First-principles data

crystal  case  method  remark  result
unsupported 3-cation-layer HfO2 (011) slab cleaved from the monoclinic P21/c phase  clean surface  r2SCAN+rVV10  this method missed its lab check  change from the bulk in the spacing between cation layers 1 and 2 (counted from the face with the higher vacuum level) -7.6 %; change from the bulk in the spacing between cation layers 2 and 3 (counted from the face with the higher vacuum level) -4.4 %
a-InGaZnO (In:Ga:Zn = 3:1:1)  O atom (bonded to 2 In, 1 Ga and 1 Zn; 3.86 Å from the defect) at an O vacancy (charge 0; the missing O was bonded to 3 In; nearest metals In at 1.9 Å, In at 1.9 Å, In at 2.0 Å, Ga at 3.5 Å and In at 3.8 Å)  r2SCAN meta-GGA  such values missed their lab check; a learned potential made the glass  quadrupole coupling C_Q of ¹⁷O 2.95 MHz; field-gradient asymmetry η 0.51
reaction Rh(C2H4)2(acac)(g) + 19/2 O3(g) → Rh(s) + 2 C2H4(g) + 3 CO2(g) + 2 CO(g) + 19/2 O2(g) + 7/2 H2O(g)  acac: acetylacetonate  ωB97M-V with measured sublimation enthalpies  this method missed its lab check  reaction enthalpy at 298 K -37.36 eV
surface reaction CH3C(C)C(CH2)O_ads → CH3C(C)C(CH)O_ads + H_ads on single-crystal Ru(0001)  -  r2SCAN+rVV10//rev-vdW-DF2  the same calculation in rev-vdW-DF2 missed its lab check  activation barrier from the adsorbed reactant 0.78 eV